When the reaction cyclo[C(C(CH2)(CH3))CHCHC(CH2)CHCH]* → cyclo[C(C(CH)(CH3))CHCHC(CH2)CHCH]* + H* on Ru(0001) is calculated with optB88-vdW//rev-vdW-DF2 (remark: the same calculation in rev-vdW-DF2 missed its lab check), the Ea from the adsorbed reactant is 0.54 eV.
When the reaction MoO2Cl2* → MoOCl2* + O* on Mo(321) precovered with 10.8 H per nm² (1.11 nm² cell) is calculated with optB88-vdW//rev-vdW-DF2 (remark: the same calculation in rev-vdW-DF2 missed its lab check on clean surfaces' barriers; a pose with a barely broken bond is lower; an adsorbed state may be short-lived; it may split as it lands; the layer rearranges into a higher form than its reference, and a lower one may exist), the Ea from the adsorbed reactant is 0.44 eV.
When the reaction Ti(NH)I2* → Ti(HI)NI* on N/Ti-terminated TiN(100) is calculated with rev-vdW-DF2 (remark: this method missed its lab check), the Ea from the adsorbed reactant is 2.83 eV.
When the conversion of adsorbed ethylcyclopentadiene to surface-bound ethylcyclopentadienyl and atomic hydrogen on Rh(111) (EtCpH: 1-ethylcyclopentadiene) is calculated with r2SCAN+rVV10//rev-vdW-DF2 (remark: the same calculation in rev-vdW-DF2 missed its lab check; the slab's lower magnetic state isn't used), the Ea from the adsorbed reactant is 0.26 eV and the saddle-point energy with respect to the gaseous reactant is -2.59 eV.